Calculated properties

DFT (r2SCAN) gives β-Ga2O3 (C2/m) with Tl on 4.17% of the Ga sites (1.6×10²¹ cm⁻³) (periodic array of neutral dopants, site beside 6 O, at the undoped r2SCAN lattice, site symmetry m) (remark: not checked against measurements) an average Tl nearest-neighbor distance of 2.206 Å, a shortest nearest-neighbour bond length at the thallium atom of 2.122 Å, a longest Tl nearest-neighbor bond length of 2.292 Å, a deviation of the thallium position from the ideal site of 0.15 Å, an avg. NN bond length of the replaced host atom (undoped) of 1.998 Å and an average linear lattice strain if the cell were allowed to relax of 0.634 %.

DFT (r2SCAN) predicts that Tl-doped InGaZnO4 (R3m, 11.1% of In sites substituted, 1.4×10²¹ cm⁻³) (crystal with Ga and Zn in separate layers, periodic array of neutral dopants, at the undoped r2SCAN lattice, site symmetry m) (remark: not checked against measurements; the cell's shape limits the site symmetry) has an average Tl nearest-neighbor distance of 2.266 Å, a shortest nearest-neighbour bond length at the thallium atom of 2.258 Å, a longest Tl nearest-neighbor bond length of 2.274 Å, a deviation of the thallium position from the ideal site of 0.02 Å and an avg. NN bond length of the replaced host atom (undoped) of 2.188 Å.

DFT (r2SCAN) predicts that In2O3 (Ia-3) with Tl on 3.12% of the In sites (9.5×10²⁰ cm⁻³) (periodic array of neutral dopants, site beside 6 O, at the undoped r2SCAN lattice, site symmetry 2) (remark: not checked against measurements; another form is close in energy, and other methods may prefer it) has an average Tl nearest-neighbor distance of 2.261 Å, a shortest nearest-neighbour bond length at the thallium atom of 2.192 Å, a longest Tl nearest-neighbor bond length of 2.299 Å, a deviation of the thallium position from the ideal site of 0.02 Å, an avg. NN bond length of the replaced host atom (undoped) of 2.189 Å and an average linear lattice strain if the cell were allowed to relax of 0.139 %.